DFT results

HfRh4Zn2Al (P4/mmm) by PBEsol + spin-orbit coupling → plasma energy (a) 3.8 eV, plasma energy (c) 4.0 eV